formula & case & theory & remark & result \\
\hline
(101) surface of α-cristobalite SiO2 with 4.9 single silanols per nm², after replacing 1.2 OH per nm² with Cl & 1.63 nm^2 surface supercell & r²SCAN+rVV10 & - & avg. Bader partial charge, added Cl on 1 Si -0.79 e; mean Cl-Si bond distance for added Cl coordinated to 1 Si 2.033 angstrom \\
amorphous InGaZnO4 with a low mass density of 5.24 g cm⁻³ & Zn atom (neighbours O at 1.87, 1.91 and 1.99 Å; H at 1.74 Å; nearest metal Ga at 2.84 Å; 1.74 Å from the defect) at interstitial H (charge 0; as H on metal; nearest metals Zn at 1.7 Å, Zn at 1.8 Å, In at 3.0 Å, Zn at 3.1 Å and Ga at 3.5 Å) & r²SCAN & a learned potential made the glass; the structure isn't a minimum in HSE06; this form is never the stable one in HSE06 & s-orbital spin population in the atom's PAW sphere -0.003 electrons; p-projected spin density integrated over the atomic PAW sphere 0.032 electrons; l = 2 spin population in the atom's PAW augmentation sphere 0.058 electrons \\